Hf5TiCuTe2 in Amm2 by DFT-r2SCAN → average distance from Ti to its 11 nearest neighbors 3.103 Å
Ge1 Nb1 Ti2 in P2_1/m by DFT-r2SCAN → average distance from Ti to its 11 nearest neighbors 2.843 Å, average distance from Nb to its 11 nearest neighbors 2.832 Å
Hf1 Rh4 Si4 Ti3 in Pm by DFT-r2SCAN → average distance from Ti to its 11 nearest neighbors 2.814 Å, average distance from Hf to its 11 nearest neighbors 2.844 Å